First-principles data

Calculations on Bi7Ta3O18 in P1 with r²SCAN yield a bulk elastic modulus of 83 GPa.
Calculations on a (110)-oriented PbPo surface in Fm-3m with r2SCAN+rVV10 yield an E_surf of 0.41 J/m².